DFT results

compound	space group	functional	result
AgZnF₆	P3̄1c	r²SCAN	conduction-band effective mass parallel to the ab plane 6.7 mₑ; m_e* along c 2.9 mₑ
C₁₆H₁₈Cl₂N₂Pd	P1̄	r²SCAN+rVV10	effective electron mass at 4° to the [110] direction 4.5 mₑ; effective electron mass at 16° to the [011̄] direction 34 mₑ